DFT results

- Cl8HgLi2Pu (space group P2/m): r2SCAN+U nearest neighbours (Hg–Cl) 2.43 Å, nearest neighbours (Pu–Cl) 2.57 Å, nearest neighbours (Li–Cl) 2.61 Å
- LaMnZr2N4 (space group Cmcm): r2SCAN meta-GGA volume 13.1 Å³/atom
- AgAuTi2 (space group Pmma): r2SCAN meta-GGA states at Fermi level with spin-orbit coupling 0.49 per eV per atom
- Zr3Ni4Bi2Sb2 (space group I-42m): r2SCAN meta-GGA distance to the next valence band 0.27 eV